Computed values

Si2N2O (space group Cmc21), Cr on Si's site, charge -1, spin 3/2, about C1 symmetry, nucleus: O with 1 Si at 1.59 Å and 1 Cr at 1.84 Å, 1.84 Å from the atom with the most spin by DD-PBE0 on HSE06 geometries -> isotropic ¹⁷O HFCC -0.86 MHz, ¹⁷O anisotropic HFCC A_aniso (A∥ = A_iso + 2A_aniso) -2.75 MHz, quadrupolar coupling constant χ of oxygen-17 -3.00 MHz, site spin magnetisation (Voronoi-cell integration) 0.060 electrons
polar orthorhombic ZrO₂ (space group 29) with cation-site Tb at 6.25% and compensating O vacancies on 1.56% of the O sublattice, cell relaxed to zero stress, single Zr₃₀Tb₂O₆₃ SQS, all units switched together via the tetragonal structure by DFT-LDA (remark: the same calculation in r2SCAN+rVV10 missed its lab check; real films switch at far lower fields) -> theoretical intrinsic coercivity from the steepest slope of the polarization-reversal path, forward 10.1 MV/cm, intrinsic switching field from the maximum slope of the energy path, backward 8.8 MV/cm
polar orthorhombic (Pca21) Hf0.5Zr0.5O2 with Sc on 12.5% of the cation sites and compensating vacancies on 3.12% of the O sites, (111) film at +2% biaxial strain, one quasi-random Hf14Zr14Sc4O62 cell, uniform polarization reversal with the polar and spacer layers swapping roles by r²SCAN+rVV10 (remark: this method missed its lab check; the polar phase is strongly distorted; real films switch at far lower fields) -> theoretical intrinsic coercivity from the steepest slope of the polarization-reversal path, forward 4.4 MV/cm, intrinsic switching field from the maximum slope of the energy path, backward 3.8 MV/cm
intact Si–Si bond close to the Si₄O₅N₂/Si(001) interface, 1.0 Å into the Si from interface 1, total charge 0, reaction: Si-Si + H2S → Si-SH + H-Si by r²SCAN+rVV10 (remark: one path at one site in one model; not checked against measurements) -> initial-state energy, E_IS, with the lone neutral site and H₂S in the gas phase as the energy zero -0.38 eV, apparent reaction barrier measured from the isolated neutral site and gaseous H₂S 1.22 eV, FS energy referenced to the separated reactants, neutral site and gas-phase H₂S 0.26 eV
a-InGaZnO (In:Ga:Zn = 3:1:1), O atom (bonded to 2 In and 1 Ga; 2.95 Å from the defect) at an O vacancy holding one H (charge +1; as H on metal; the missing O was bonded to 2 In, 1 Ga and 1 Zn; nearest metals Ga at 1.7 Å, In at 2.2 Å, In at 2.3 Å, Zn at 2.7 Å and Ga at 3.2 Å) by r2SCAN meta-GGA (remark: not checked against measurements; a learned potential made the glass; includes a lasting rearrangement of the glass; without the cell's charged background, about 0.2 eV higher per unit of positive charge; with the core hole its sign may differ) -> O 1s binding energy shift without final-state effects, relative to the O average in the defect-free film -0.06 eV, O 1s binding energy shift without final-state effects, relative to the same atom in the absence of the defect -0.14 eV
aqueous oxidation of the Si-H bond of Si(GeH₃)₃-H (a SiGe cluster model) by peracetic acid with HF, 3 more explicit waters, c(etchant) = 1 mol/L, etchant preassembled, oxidation in one step by PBE0-D3(BJ)/SMD//B3LYP-D4 (remark: this method missed its lab check; the change with temperature is unreliable; another saddle is lower in this method) -> common logarithm of the transition-state theory (TST) rate per bond per second with 1 molar pre-associated etchant at 80 °C -6.0
bismuth interstitial in amorphous Ta₂N, initially placed in the largest voids and relaxed, averaged over sites by r2SCAN meta-GGA (remark: this method missed its lab check; a learned potential made the glass; single hops understate the barrier to diffusion) -> E_m of the easiest single hop 2.70 eV
amorphous In-Zn oxide (In:Zn = 5:1), In atom (with a share of the trapped electrons; neighbours O at 2.14, 2.22, 2.27, 2.30 and 2.43 Å; nearest metal Zn at 2.68 Å; 1.85 Å from the defect) at an O vacancy (charge 0; the missing O was bonded to 1 In and 2 Zn; nearest metals Zn at 1.6 Å, Zn at 1.6 Å, In at 1.8 Å, In at 3.1 Å and In at 3.6 Å) by r²SCAN ΔSCF (remark: not checked against measurements; a learned potential made the glass) -> In 3d XPS binding energy shift vs. the mean over In atoms in the defect-free film -0.21 eV